beta-Si3N4, complex of carbon at the silicon position and boron at the silicon position, M_tot = 1 μ_B at q = -2, M_tot = 0 μ_B at q = -3 by HISS + one-dimensional multiphonon theory with HSE06 coupling (remark: the pair isn't bound at some charges; one vibration describes it poorly; from an extrapolated curve; other routes probably dominate; such values missed their lab check badly, and real capture can be far faster) => direct nonradiative multiphonon hole capture cross section at room temperature, initial charge state -3 5e-21 cm²
4H-SiC (P63mc), vanadium (V, which isn't a vacancy) on Si's site next to interstitial H, on the hexagonal site of Si, net spin 2 μB at charge 0 and 1 μB at charge -1, in a metastable form at charge 0 by r²SCAN + one-dimensional multiphonon theory with HSE06 coupling (remark: a lower electronic state was found; one vibration describes it poorly; such values missed their lab check badly, and real capture can be far faster) => electron capture cross-section σ_n at room temperature via direct multiphonon emission, defect charge q = 0 before capture 4.2e-16 cm²